DFT results

| compound | symmetry | case | method | remark | result | observed |
|---|---|---|---|---|---|---|
| Ta3Si | I-4 | no spin | DFT (PBE) | - | volumetric mass density 13.91 g/cm3; atomization energy per atom 7.66 eV/atom; DOS at EF 0.61 per eV per atom | Ta3Si (PTi3 type, P42/n): density 14.11 g/cm³ |
| SrTi(BO3)2 | P-31c | - | hybrid DFT (HSE06) | - | calculated VBM–CBM gap 4.78 eV | - |
| K3La3Te2S4 | R-3m | - | r²SCAN+rVV10 | - | magnetization M 0.00 Bohr magnetons per atom | - |
| NaVMoCl6 | R3 | - | r²SCAN+U | - | cell volume per atom 23.3 Å³/atom | - |
| RbCdAs | P4/nmm | - | HSEsol | - | calculated minimum vertical gap between the valence and conduction bands 0.79 eV; volumetric mass density 5.29 g/cm3; energy relative to the most stable decomposition products -93 meV/atom | - |
| Ac4NiMn3O12 | R-3 | - | r²SCAN+U fit to orders | - | magnon bandwidth W from a fit to the energies of magnetic configurations 322 meV; Curie-Weiss temperature from energy mapping 839 K; spin-wave stiffness D from energy mapping 119 meV Å² | - |
| Nb2Ni3ZnSn3 | I-4m2 | - | DFT (r2SCAN) | - | magnetization M 0.00 Bohr magnetons per atom | - |
| Y2Pt3Ge3Si2 | C2 | - | DFT (r2SCAN) | - | heat of formation -0.89 eV/atom | - |
| RbVSe2 | Fddd | - | DFT (PBEsol) | the magnetic order is undecided | magnetization M 0.00 Bohr magnetons per atom | - |
| Ac6CoInGa | Immm | - | DFT (r2SCAN) | - | largest atom-resolved magnetic moment 1.36 Bohr magnetons; saturation magnetisation μ_0M_s 0.00 T; magnitude of the spin polarization at the Fermi level 0.0 %; min(E_non-FM) − EFM -10 meV per magnetic atom | - |
| RbBa2Nb3O10 | P1 | - | evGW0 | - | calculated VBM–CBM gap 3.81 eV | - |
| La2IrSi2 | Fdd2 | - | DFT (PBE) | - | volumetric mass density 7.94 g/cm3; energy relative to the most stable decomposition products 95 meV/atom; atomization energy per atom 5.78 eV/atom; DOS at EF 0.66 per eV per atom | - |
| half-Heusler MgCuBi | F-43m | - | DFT (r2SCAN) | - | magnetization M 0.00 Bohr magnetons per atom | - |
| KCo2F7 | P21/c | - | DFT (r2SCAN) | - | volumetric mass density 3.47 g/cm3; energy relative to the most stable decomposition products 45 meV/atom; atomization energy per atom 3.99 eV/atom | - |
| MgSO4·5H2O | P-1 | - | r²SCAN+rVV10 | - | calculated minimum vertical gap between the valence and conduction bands 6.12 eV | - |
| chromium vanadate | P2/c | - | r²SCAN+U | - | volumetric mass density 4.81 g/cm3; energy relative to the most stable decomposition products 46 meV/atom | - |
| La2MnO4 | I4/mmm | - | r²SCAN+rVV10 | the magnetic order is undecided | largest atom-resolved magnetic moment 3.65 Bohr magnetons; saturation magnetisation μ_0M_s 0.55 T; magnitude of the spin polarization at the Fermi level 29 %; min(E_non-FM) − EFM 0.9 meV per magnetic atom | - |
| K2VF5 | P4/mmm | - | r²SCAN+U | - | heat of formation -3.18 eV/atom | - |
| CoCrS2 | R3m | - | r²SCAN+rVV10 | - | cell volume per atom 15.8 Å³/atom | - |
| SrCuInS3 | Cmcm | - | r²SCAN+rVV10 | - | bulk modulus B0 64 GPa | - |
| Li2Ba2Pt13Ga2 | C2/m | no spin | DFT (r2SCAN) | - | cell volume per atom 17.7 Å³/atom | - |
| KAcPd2O4 | P4/mmm | - | DFT (r2SCAN) | - | cell volume per atom 15.2 Å³/atom | - |
| Sr2MnTeO6 | C2/m | - | r²SCAN+U | - | magnetization M 0.00 Bohr magnetons per atom | - |
| VMn2Sb3 | P63/mcm | - | DFT (r2SCAN) | - | volumetric mass density 6.69 g/cm3; energy relative to the most stable decomposition products 21 meV/atom; atomization energy per atom 3.35 eV/atom; DOS at EF 0.36 per eV per atom | - |
| beryllium sulfate | F-43m | - | DFT (r2SCAN) | - | magnetization M 0.00 Bohr magnetons per atom | - |
| KYbO2 | P63/mmc | - | DFT (PBEsol) | - | PBEsol band gap excluding f states (at the Hubbard-I valence) 4.1 eV | - |
| K2NaAlP2 | Ibam | - | DFT (r2SCAN) | - | bulk modulus B0 28 GPa | - |
| YTeI | Pmmn | - | r²SCAN+D4 | - | heat of formation -1.67 eV/atom | - |
| CPNBr2 | Pnma | - | r²SCAN+D4 | - | magnetization M 0.00 Bohr magnetons per atom | - |
| LiBe5 | F-43m | - | DFT (r2SCAN) | - | volumetric mass density 1.61 g/cm3; atomization energy per atom 3.37 eV/atom; DOS at EF 0.259 per eV per atom | - |
| Ba4Mg2O3N2 | P-3m1 | - | DFT (r2SCAN) | - | heat of formation -1.83 eV/atom | - |
| RbBiO2 | R-3m | - | DFT (r2SCAN) | - | volumetric mass density 7.29 g/cm3; energy relative to the most stable decomposition products 143 meV/atom; atomization energy per atom 3.50 eV/atom | - |